DFT results

HSE06 hybrid DFT gives fluorine on the oxygen site next to boron on the silicon site ($\mathrm{F_{O}}$–$\mathrm{B_{Si}}$) in α-quartz SiO$_{2}$ (P3$_{2}$21) (remark: B_Si–F_O(-2) has rearranged away from the named sites) a metastable E(-/2-) - E$_{VBM}$ of 6.12 eV and a metastable E$_{CBM}$ - E(-/2-) of 1.66 eV.
r2SCAN meta-GGA gives the oxygen vacancy next to nitrogen on the oxygen site ($\mathrm{V_{O}}$–$\mathrm{N_{O}}$) in β-Ga$_{2}$O$_{3}$ (C2/m) a metastable E(+/0) - E$_{VBM}$ of 2.50 eV and a metastable E(0/-) - E$_{VBM}$ of 1.99 eV.
r2SCAN meta-GGA predicts that a hydrogen interstitial defect next to scandium on the hafnium site ($\mathrm{H_{i}}$–$\mathrm{Sc_{Hf}}$) in monoclinic HfO$_{2}$ (P2$_{1}$/c) has a metastable E(-/2-) - E$_{VBM}$ of 2.31 eV.
HSE06 hybrid DFT predicts that the magnesium vacancy next to nitrogen on the oxygen site ($\mathrm{V_{Mg}}$–$\mathrm{N_{O}}$) in MgO (Fm-3m) (remark: N_O–v_Mg can rearrange into a lower defect) has a metastable E(2+/+) - E$_{VBM}$ of 0.78 eV, a metastable E$_{CBM}$ - E(2+/+) of 5.76 eV, a metastable E(+/0) - E$_{VBM}$ of 2.54 eV, a metastable E$_{CBM}$ - E(+/0) of 4.00 eV, a metastable E(0/-) - E$_{VBM}$ of 1.48 eV and a metastable E$_{CBM}$ - E(0/-) of 5.06 eV.
r2SCAN meta-GGA predicts that magnesium on the hafnium site next to aluminum on the hafnium site ($\mathrm{Mg_{Hf}}$–$\mathrm{Al_{Hf}}$) in ZrHfO$_{4}$ (Pc) (an ordered alloy) (remark: the host may rearrange around Al_Hf–Mg_Hf(-1)) has a metastable E(-/2-) - E$_{VBM}$ of 1.04 eV.
r2SCAN meta-GGA gives the silicon vacancy next to carbon on the silicon site ($\mathrm{V_{Si}}$–$\mathrm{C_{Si}}$) in β-Si$_{3}$N$_{4}$ (remark: some electrons of C_Si–v_Si(-6) may be the host's own; C_Si–v_Si(-6) may not be converged; C_Si–v_Si can rearrange into a lower defect) a metastable E(5-/6-) - E$_{VBM}$ of 4.25 eV.
HSE06 hybrid DFT gives interstitial nitrogen next to arsenic on the nitrogen site ($\mathrm{N_{i}}$–$\mathrm{As_{N}}$) in hexagonal GaN (remark: As_N–N_i(+3) has rearranged away from the named sites) a metastable E(3+/2+) - E$_{VBM}$ of 1.55 eV and a metastable E$_{CBM}$ - E(3+/2+) of 1.65 eV.
r2SCAN meta-GGA gives Cl on Se's site next to In on Zn's site in zinc-blende ZnSe (F-43m) a metastable E(2+/+) - E$_{VBM}$ of 1.21 eV and a metastable E(+/0) - E$_{VBM}$ of 1.22 eV.
HSE06 hybrid DFT gives nitrogen on the oxygen site next to nitrogen on the oxygen site ($\mathrm{N_{O}}$–$\mathrm{N_{O}}$) in anatase TiO$_{2}$ (remark: N_O–N_O(+8) has rearranged away from the named sites; N_O–N_O(+8) may not be converged; a level of N_O–N_O may be missing) a metastable E(8+/7+) - E$_{VBM}$ of 1.23 eV and a metastable E$_{CBM}$ - E(8+/7+) of 2.41 eV.
HSE06 hybrid DFT gives a silicon–oxygen divacancy ($\mathrm{V_{Si}}$–$\mathrm{V_{O}}$) in sinoite (Si$_{2}$N$_{2}$O) a metastable E(+/0) - E$_{VBM}$ of 1.44 eV and a metastable E$_{CBM}$ - E(+/0) of 5.17 eV.
r2SCAN meta-GGA predicts that strontium on the zirconium site next to silicon on the zirconium site ($\mathrm{Sr_{Zr}}$–$\mathrm{Si_{Zr}}$) in baddeleyite (ZrO$_{2}$) has a metastable E(-/2-) - E$_{VBM}$ of 0.84 eV.
HSE06 hybrid DFT predicts that the yttrium vacancy next to nitrogen on the oxygen site ($\mathrm{V_{Y}}$–$\mathrm{N_{O}}$) in cubic Y$_{2}$O$_{3}$ has a metastable E(4+/3+) - E$_{VBM}$ of 1.04 eV, a metastable E$_{CBM}$ - E(4+/3+) of 4.62 eV, a metastable E(3+/2+) - E$_{VBM}$ of 0.69 eV, a metastable E$_{CBM}$ - E(3+/2+) of 4.97 eV, a metastable E(0/-) - E$_{VBM}$ of 3.43 eV and a metastable E$_{CBM}$ - E(0/-) of 2.23 eV.